Zr2CoNiGe2 in Pmc21, No. 26
functional: PBEsol
volume: 15.1 Å³/atom

Ca4PbO5 in I4
functional: SevenNet-0 (machine-learned potential)
volume: 15.1 Å³/atom

Sc2Co3Al in P63/mmc
functional: MACE-MPA-0 (machine-learned potential)
volume: 14.2 Å³/atom

Sc2Si3 in Fdd2, No. 43
functional: PBEsol
volume: 16.1 Å³/atom

Mg2NiCu in Fm-3m
functional: LDA
volume: 13.7 Å³/atom

Ba2LiAg3InGe3 in P-4m2, No. 115
functional: PBEsol
volume: 23.0 Å³/atom

Ru4Co4Ni3Rh in Fmm2
functional: MACE-MPA-0 (machine-learned potential)
volume: 12.4 Å³/atom

SrLa2P in R3m
functional: MACE-MPA-0 (machine-learned potential)
volume: 38.8 Å³/atom

wolframite-type ferrous molybdate
functional: CHGNet 0.3.0 (machine-learned potential)
volume: 11.2 Å³/atom

HgGa2Po4 in I-42m, No. 121
functional: r2SCAN
volume: 35.2 Å³/atom

Nb6CuAsP in P-6, No. 174
functional: r2SCAN
volume: 16.5 Å³/atom

PbTaNbV2O11 in R3m, No. 160
functional: SevenNet-l3i5 (machine-learned potential)
volume: 16.1 Å³/atom

RbWBr6 in R-3m, No. 166
functional: PBEsol
volume: 31.9 Å³/atom

Hg3STe2 in Imm2, No. 44
functional: PET-OMat-S (machine-learned potential)
volume: 33.3 Å³/atom

Pd6Au5Ag in P2/m, No. 10
functional: PBEsol
volume: 15.7 Å³/atom

Ti2Sn2SSe7 in Cm, No. 8
functional: rVV10
volume: 24.7 Å³/atom